First-principles data

With PET-OMat-S (machine-learned potential), we obtain for TiNb2Cu12 [I4/m] a ΔE_f of 0.06 eV atom⁻¹.

Calculations on NiAg₂Al₄ [I4mm, #107] with PBEsol yield a ΔE_f of -0.20 eV atom⁻¹.

With SG4, we obtain for Ca₄N₂Se [Cmcm, #63] a calculated width of the largest electronic gap close to E_F of 0.800 eV and a calculated HOMO-LUMO energy gap ΔE_HL of 0.800 eV.

Calculations on the point defect v_Ir⁰ (11-fold site) in ScIr₆Si₄ [P6̄m2, #187] (33-atom simulation cell, with respect to the elemental phases) with HSE06 (remark: doubtful: it includes the strain energy of another functional's geometry) yield a defect formation enthalpy ΔH_f of 2.29 eV.

Calculations on a (100) slab of BaRh₂GeP (thickness ≈ 8 Å, Ir substituted for the outermost Rh) with PBEsol yield a calculated band-gap energy of 0.00 eV.

With HSE06, we obtain for the point defect Ni_Mg in MgTa₂O₆ (magnesium ditantalate) [P4₂/mnm, #136] (substitution level 1/4) an a-axis length of 4.724 Å, a cell length c of 9.165 Å, a mean distance between the dopant and its 6 nearest neighbours of 2.092 Å and a relative change in volume per atom of -0.160 %.

Calculations on the (10-10) surface of Pb2Sn2S3Se [R-3m] (4.8 Å film) with SOGGA yield an electron affinity (EA) of 4.19 eV.

With r2SCAN, we obtain for the point defect Pt_Ca⁰ in Ca₂Pt₃Cu [R3̄m, #166] (24-atom simulation cell, with respect to the elemental phases) a defect formation enthalpy ΔH_f of 1.85 eV.

Calculations on FeCo₁₄Ge [P4/mmm, #123] with r2SCAN yield a DOS within ~0.4 eV of E_F of 0.762 states/eV per atom, a spin polarisation near the Fermi level of -63.68 % and a maximum local spin moment of 2.963 μB.

Calculations on the point defect Hf_Ca in ordered Ba₀.₈₇₅Ca₀.₁₂₅ [Fm3̄m, #225] (substitution level 1/4) with PBEsol (remark: doubtful: a missing or small moment may come from starting with too little spin, or none) yield a substitution energy E_sub of 2.56 eV.

Calculations on the point defect v_Se⁰ (next to 2 Hf and 1 Sn) in a sheet of HfSn₂S₂Se₄ (27 atoms/cell) with optB88-vdW (remark: doubtful) yield an electron affinity (EA) of 5.47 eV.

Calculations on HfZrWIr [F-43m] with r2SCAN yield a volume of 17.8 A^3/atom.